{"compound": "hexagonal BaZnOTe", "space_group": "No. 186", "method": "r2SCAN", "ρ [g/cm³]": 5.55, "formation energy with respect to competing phases [meV per atom]": 36, "atomisation energy per atom [eV/atom]": 4.00}
{"compound": "beta-ZnP2", "space_group": "P21/c", "experimental value": "density 3.55 g/cm³ (β, monoclinic)", "method": "r2SCAN+rVV10", "ρ [g/cm³]": 3.63, "formation energy with respect to competing phases [meV per atom]": -107, "atomisation energy per atom [eV/atom]": 3.24}